We ran TPSS on the point defect Vac_U^0 in UV2 [Fd-3m, cubic] (24-atom cell, V-rich) (remark: doubtful: it includes the strain energy of another functional's geometry) and found that its formation energy is 5.32 eV. We ran MS-PBEl on a neutral Ga vacancy (site 1 of 2) in InGaSb2 [C222] (36-atom cell, from the pure elements) (remark: doubtful: it includes the strain energy of another functional's geometry) and found that its formation energy is 0.60 eV. When the point defect H_i^0 in C2N2TaTi3 [R-3m, rhombohedral] (32-atom cell, from the pure elements) is calculated with mBEEF (remark: doubtful: it includes the strain energy of another functional's geometry), the formation energy is 1.88 eV. We ran GGA-PBEsol on the point defect V_Te^0 in AlCuSeTe [I212121, orthorhombic] (32-atom cell, from the pure elements) and found that its formation energy is 2.73 eV. We ran MACE-MPA-0 (machine-learned potential) on the point defect Mo_W^0 in MoNbS8W2 [Imm2, orthorhombic] (24-atom cell, from the pure elements) (remark: doubtful: it includes the strain energy of another functional's geometry) and found that its formation energy is -0.17 eV. When a neutral As interstitial in Ga3Al3As2Sb4 [Pmm2] (24-atom cell, from the pure elements) is calculated with PET-MAD-S 1.6 (machine-learned potential), the formation energy is 2.42 eV. We ran HSE on the point defect V_Ga^0 (site 1 of 5) in AuGa7La2 [P-4m2, tetragonal] (30-atom cell, from the pure elements) (remark: doubtful: it includes the strain energy of another functional's geometry) and found that its formation energy is 0.76 eV. We ran r²SCAN+rVV10 on the point defect O_i^0 in CoPd6Zn [P4/mmm, tetragonal] (32-atom cell, from the pure elements) (remark: doubtful: it includes the strain energy of another functional's geometry) and found that its formation energy is 0.30 eV. When a neutral Ir-on-Zn antisite (next to 10 Zn) in LaIrZn11 [P-1] (26-atom cell, from the pure elements) is calculated with GGA-PBEsol, the formation energy is -0.56 eV. We ran r²SCAN+SOC on the point defect Al_Sb^0 in AlSb2Y6 [P-62m, hexagonal] (27-atom cell, from the pure elements) (remark: doubtful: it includes the strain energy of another functional's geometry) and found that its formation energy is 2.04 eV. When a neutral Nb vacancy (site 3 of 5) in Nb8As3P5 [Cmm2] (32-atom cell, from the pure elements) is calculated with GGA-PBEsol, the formation energy is 4.88 eV. We ran N12 on the point defect Au_Pd^0 (site 4 of 5) in AuBiPd14 [P4/mmm, tetragonal] (32-atom cell, from the pure elements) (remark: doubtful: it includes the strain energy of another functional's geometry) and found that its formation energy is -0.26 eV.